DFT results

With DD-PBE0 on HSE06 geometries, we obtain for a substitutional cobalt dopant in cubic diamond (carbon) (charge -2, spin 3/2, about Td symmetry, nucleus: C with 4 C at 1.52 to 1.55 Å, 3.92 Å from the atom with the most spin, mean of 12 alike) an isotropic ¹³C hyperfine coupling a of 8.23 MHz, an axial ¹³C hyperfine coupling b (A∥ = a + 2b) of 0.78 MHz and a net spin on the atom (in its Voronoi cell) of 0.017 electrons. Calculations on Cl added to a threefold-coordinated C atom (bonded to three Si) near the 4H-SiC(0001)–Al2O3 interface (in the 4H-SiC, 1.1 Å away from interface 2 with Al2O3, C face (000-1)) with HISS (remark: one site in one model; a lower structure may be missing; the passivant doesn't stay bonded at the defect; the defect moves or rebonds away from this site; its depth differs with its charge; the same calculation in HSE06 missed its lab check) yield a transition level above valence band of 4H-SiC (-1/-2) of 2.03 eV.